Calculated properties

pyrite-type SnO2(312) surface by r²SCAN => surface energy σ 1.58 J/m^2